clean p(2×2)-reconstructed Ge(100) surface with asymmetric dimers compared with amorphous SiO₂ bearing 4.1 OH groups per nm², initial uptake of SiH3Cl with no inhibitor, at 10 Pa precursor
functional: transition-state theory on rev-vdW-DF2//r2SCAN+rVV10 (no better than guessing on published processes)
remark: this method missed its lab check on sticking probabilities; first steps on ideal surfaces, not a film's selectivity; one patch of a glass that a learned potential made; the limits are for a further step that takes 1 s or no time; the slab has a lower form; this approach missed its lab check on selectivity
lower-bound log10 uptake selectivity (rate on bare Ge over rate on SiO₂) at 400 °C: 1.7
lower-bound log10 uptake selectivity (rate on bare Ge over rate on SiO₂) at 500 °C: 0.1
lower-bound log10 uptake selectivity (rate on bare Ge over rate on SiO₂) at 600 °C: -1.2
upper bound on log10 of the ratio of the uptake rate on bare Ge to that on SiO₂ at 400 °C: 4.5
upper bound on log10 of the ratio of the uptake rate on bare Ge to that on SiO₂ at 500 °C: 3.9
upper bound on log10 of the ratio of the uptake rate on bare Ge to that on SiO₂ at 600 °C: 3.5